Computed values

L12 MnPt3 in Pm-3m, #221, +1.6% biaxial strain parallel to (110) / PBEsol+DMFT / largest lasting moment of a d shell in the paramagnet: 3.995 μB / largest instantaneous moment of a d shell: 4.096 μB
Ti4GaSiC2 in P-6m2 / PET-OMat-S (machine-learned potential) / bulk modulus: 144 GPa